Computed values

r2SCAN+rVV10 gives bilayer FeO(OH) a work of separation W_sep of 0.934 J m⁻², an interlayer shear stiffness of 87.3 GPa/nm and an interlayer gap between outermost atomic planes of 0.437 Å. r2SCAN+rVV10 predicts that η′-Cu6Sn5(001) covered by hexagonal NbB2(10-11) has a W_sep of 2.17 J m⁻², a shortest film–substrate distance of 2.06 Å and a work function difference (NbB2 minus Cu6Sn5) of -0.0648 eV. r2SCAN+rVV10 predicts that cubic CdS(110) covered by tetragonal ZrAl3(001) (remark: this method failed a lab check: work of separation) has a W_sep of 1.29 J m⁻². r2SCAN+rVV10 gives Fm-3m PbSe(111) on R-3c Fe2O3(0001) a W_sep of 0.880 J m⁻², a shortest film–substrate distance of 2.41 Å and an interface dipole potential step ΔV of 0.672 eV.